First-principles data

TiSiC2 (space group P3m1) | DFT (PBEsol) (remark: without LO-TO splitting) | highest Γ-point phonon frequency: 820 cm^-1
Pt6Ge2Si (space group P-62m), -1% uniaxial strain parallel to [1-100] | SevenNet-0 (machine-learned potential) | strain energy E_s: -13.26 meV atom⁻¹ | applied uniaxial stress (σ > 0 for tension): 2.964 GPa
In4Ga2P3As3 (space group Cm), -2% uniaxial strain parallel to [001] | DFT (r2SCAN) | longest P–neighbour distance in the first coordination sphere: 2.581 Å | mean transverse strain ε_trans: 0.696 %
Ti4C3N (space group R-3m), (0001) biaxial strain, ε = -3% | CHGNet 0.3.0 (machine-learned potential) | strain energy E_s: 22.90 meV atom⁻¹ | average in-plane stress (tensile positive): -12.99 GPa